DFT results

transition-state theory on ωB97M-V//r²SCAN+rVV10 run on amorphous SiO2 surface with an OH density of 4.1 nm⁻², reaction O-H* + Ta(NMe2)5 → O-Ta(NMe2)4* + HNMe2 (Ta(NMe2)5 = pentakis(dimethylamido)tantalum) at a full inhibitor layer of (dimethylamino)trimethylsilane (bound by SiMe3(NMe2) + H* → SiC3H9* + C2H7N; 2.8 per nm²), cell footprint 1.45 nm², gas pressure set to 10 Pa (remark: not checked against measurements; a higher saddle may lie on the way; one patch of a glass that a learned potential made; the slab has a lower form; with estimated vibrations) finished: log10 of the site-normalised net rate (s⁻¹) at 150 °C, parallel reactions not considered = -30.3, log10 of the site-normalised net rate (s⁻¹) at 250 °C, parallel reactions not considered = -25.3, log10 of the site-normalised net rate (s⁻¹) at 350 °C, parallel reactions not considered = -21.9